Calculated properties

[r2SCAN+rVV10] isolated HfO2(110) slab of 5 cation layers cleaved from the bulk polar orthorhombic Pmn21 phase, indexed on a 3.4 × 5.1 × 3.8 Å cell, with 2 H2O taken up on each face per 47 Å² cell (remark: not checked against measurements; sensitive to the arrangement of H): cation sublattice layer spacing L1–L2 (L1 at the face with the higher vacuum level E_vac) = 2.815 Å, cation sublattice layer spacing L2–L3 (L1 at the face with the higher vacuum level E_vac) = 2.853 Å, cation sublattice layer spacing L3–L4 (L1 at the face with the higher vacuum level E_vac) = 2.854 Å, cation sublattice layer spacing L4–L5 (L1 at the face with the higher vacuum level E_vac) = 2.811 Å
[r2SCAN+rVV10] a free-standing (-111) film of 6 cation layers cut from monoclinic (P21/c) ZrO2, with 2 H2O taken up on each face per 44 Å² cell (remark: not checked against measurements): out-of-plane distance between metal-ion layers 1 and 2, numbered from each free surface and averaged over the two = 3.165 Å, out-of-plane distance between metal-ion layers 2 and 3, numbered from each free surface and averaged over the two = 3.170 Å, out-of-plane distance between metal-ion layers 3 and 4, numbered from each free surface and averaged over the two = 3.171 Å